When orthorhombic Tl2BaBr4 (space group Pmmn) is calculated with r²SCAN+rVV10, the mean electron effective mass is 0.49 electron masses.